DFT results

Calculations on an O atom (bonded to 2 In and 1 Zn at 1.86 to 2.12 Å) in amorphous InGaZnO<sub>4</sub> with a low mass density of 5.53 g cm⁻³ (pristine structure from quench run 3) with LAK on r2SCAN geometries (remark: such values missed their lab check; a learned potential made the glass) yield a C_Q(¹⁷O) of 3.88 MHz.